Simulation summary

Crystal, Symmetry, observed, Theory, Result
Ba2SmMgN3, C2/m, -, r²SCAN, ρ 5.47 g/cm3; decomposition energy ΔEd (compound minus competing phases) 69 meV/atom
Nb5MoSb2, I4/mcm, -, r²SCAN, ρ 8.91 g/cm3; decomposition energy ΔEd (compound minus competing phases) 214 meV/atom; atomization energy per atom 5.47 eV/atom; DOS at EF 1.01 per eV per atom
Sr16Cu8O23, P-1, -, r²SCAN+U, ρ 5.43 g/cm3; decomposition energy ΔEd (compound minus competing phases) 13 meV/atom
CoPt3, P63/mmc, -, r²SCAN, ρ 18.40 g/cm3; decomposition energy ΔEd (compound minus competing phases) 83 meV/atom; atomization energy per atom 5.49 eV/atom; DOS at EF 1.13 per eV per atom
MnCrOF2, P-1, -, r²SCAN+U, ρ 4.21 g/cm3; decomposition energy ΔEd (compound minus competing phases) 129 meV/atom
MgSc2GaZrN5, P3m1, -, r²SCAN, ρ 4.81 g/cm3; decomposition energy ΔEd (compound minus competing phases) 63 meV/atom; atomization energy per atom 5.81 eV/atom
Ga5TiO4, P6_3/mmc, -, r²SCAN, ρ 5.84 g/cm3; decomposition energy ΔEd (compound minus competing phases) 177 meV/atom; atomization energy per atom 4.55 eV/atom; DOS at EF 0.16 per eV per atom
Ba6Hf4ReTcO18, P2/m, -, r²SCAN, ρ 8.28 g/cm3; decomposition energy ΔEd (compound minus competing phases) 7 meV/atom; atomization energy per atom 6.64 eV/atom
VO2(M1), -, density 4.65 g/cm³, r²SCAN+U+rVV10, ρ 4.68 g/cm3
Ca2OSe, P4/nmm, -, r²SCAN, ρ 3.14 g/cm3; atomization energy per atom 4.86 eV/atom
Ti3AuSb5, C2/m, -, r²SCAN+rVV10, ρ 8.11 g/cm3; decomposition energy ΔEd (compound minus competing phases) 90 meV/atom; atomization energy per atom 3.98 eV/atom; DOS at EF 0.68 per eV per atom
CaCO3, C2/c, "CaCO3 (R-3c): cohesive energy 2850 kJ/mol (standard enthalpy of atomisation); CaCO3 (phase not stated): density 2700 kg/m³, or 2.7 g/cm³ (biological mineral)", r²SCAN, ρ 3.00 g/cm3; decomposition energy ΔEd (compound minus competing phases) 247 meV/atom; atomization energy per atom 5.83 eV/atom
Ti2(CN2)N2, P-3m1, -, r²SCAN+rVV10, ρ 3.73 g/cm3; decomposition energy ΔEd (compound minus competing phases) 123 meV/atom; atomization energy per atom 6.32 eV/atom
In2AlO4, P-1, -, r²SCAN, ρ 6.02 g/cm3; decomposition energy ΔEd (compound minus competing phases) 99 meV/atom; atomization energy per atom 5.01 eV/atom
WRuIr2Pt, C2/m, -, r²SCAN, ρ 19.81 g/cm3; decomposition energy ΔEd (compound minus competing phases) 26 meV/atom; DOS at EF 0.65 per eV per atom
Tl2Ba2GeSe5, P2_1, -, r²SCAN, ρ 5.45 g/cm3; decomposition energy ΔEd (compound minus competing phases) 64 meV/atom; atomization energy per atom 3.66 eV/atom